We ran r2SCAN meta-GGA on Ba2ZnAl in P4/mmm and found that its cell volume per atom is 35.3 Å3/atom. We ran GGA-PBEsol on Cu2InSnSb2 in R3m and found that its wavenumber of the lowest-lying optical phonon at the Brillouin zone centre (negative if imaginary) is 57.54 cm-1. We ran PBEsol+D3(BJ)+SOC on Ac₂SrS₂H₄ in I4/mmm and found that its C13 is 40.64 GPa, its C33 is 82.26 GPa, its C44 is 41.85 GPa, its Poisson's ratio (Voigt–Reuss–Hill average) is 0.236, its vL (polycrystal) is 4.430 km s⁻¹ and its transverse elastic wave velocity in the polycrystal is 2.603 km s⁻¹. We ran GGA-PBEsol on Cu₃Ag₂Co₃ in P3m1 and found that its magnetization M is 0.62 Bohr magnetons per atom. We ran GGA-PBEsol on SnMg₃Te₄ in I-42m and found that its formation energy from the elements is -0.58 eV per atom. When Zn₂HgCdSe₄ in I-4 is calculated with Stillinger-Weber (force field) (remark: without LO-TO splitting), the highest-frequency Γ mode without LO–TO splitting is 316 cm-1. We ran HSE06 hybrid DFT on TaNbW2C2 in Pm (remark: doubtful: it includes the strain energy of another functional's geometry) and found that its formation energy from the elements is -0.39 eV per atom. When AlBAs₂ in Pmn2₁ is calculated with PBE0, the calculated Eg is 1.81 eV. We ran r²SCAN+SOC on Ag₂Pt₅Pd in Immm (+0.8% [001] uniaxial strain) and found that its density of states within about 0.2 eV of the Fermi energy is 0.855 states/eV per atom. When ZrGeO₄ in I4₁/amd is calculated with r²SCAN+D3(BJ), the formation energy from the elements is -2.82 eV per atom. We ran rVV10 on Bi₂S₂Te in C2/m (remark: doubtful: it relaxed to a cell whose proportions differ from the given one's by over 8%) and found that its effective mass of electrons is 0.15 m_0. We ran OFR2 on GeSn₂S₃Se₃ in R3 and found that its effective mass of electrons is 0.38 m_0. When Au₃CaSr₂Si₆ in C2/m is calculated with GGA-PBEsol, the compression modulus is 74 GPa. We ran r2SCAN meta-GGA on CaMgO₂ in R-3m and found that its cell volume per atom is 11.5 Å3/atom. We ran r2SCAN meta-GGA on HfWSi in Pnma and found that its wavenumber of the lowest-lying optical phonon at the Brillouin zone centre (negative if imaginary) is 100.4 cm-1. When In₂Al₃As₃Bi₂ in Imm2 is calculated with AM05, the density of states within about 0.2 eV of the Fermi energy is 0.079 states/eV per atom.